crystal	symmetry	measured	functional	shear modulus [GPa]	Young's modulus [GPa]
Sr<sub>3</sub>Pd<sub>3</sub>Sn	Cmcm	-	r²SCAN+rVV10	20	53
Er2Mg3In3	Pmmm	-	r²SCAN+rVV10	39	96
pseudobrookite Fe<sub>2</sub>TiO<sub>5</sub>	-	-	r²SCAN+U+rVV10	73	193
Sr<sub>2</sub>Ta<sub>5</sub>O<sub>9</sub>	P4/mmm	-	r²SCAN+rVV10	124	312
W<sub>15</sub>Ru<sub>48</sub>Ir	Fmm2	-	DFT-r2SCAN	180	458
Mn<sub>2</sub>Co<sub>2</sub>GaGe	Pmc2<sub>1</sub>	-	DFT-r2SCAN	63	162
Ca<sub>4</sub>SiP<sub>4</sub>	P-43n	-	DFT-r2SCAN	39	96
spinel Mg<sub>2</sub>GeO<sub>4</sub>	-	shear modulus = 110 GPa (spinel, single crystal, 298 K)	r²SCAN+U	109	271
AgBiTe<sub>2</sub>	R-3m	-	r²SCAN+rVV10	21	57
Na<sub>7</sub>Sr<sub>8</sub>Mn<sub>8</sub>FeH<sub>48</sub>	P1	-	DFT-r2SCAN	22	56
chalcopyrite CuBSe<sub>2</sub>	I-42d	-	DFT-r2SCAN	54	137
Zr2CoCuSn2	P3m1	-	DFT-r2SCAN	69	173
Ba<sub>2</sub>Bi	I4/mmm	-	DFT-r2SCAN	15	37
TiNb<sub>2</sub>B<sub>4</sub>	Immm	-	DFT-r2SCAN	226	529
V<sub>2</sub>Mn<sub>4</sub>Al<sub>3</sub>	I4/mmm	-	DFT-r2SCAN	58	147
keithconnite (Pd<sub>20</sub>Te<sub>7</sub>)	-	-	r²SCAN+rVV10	25	70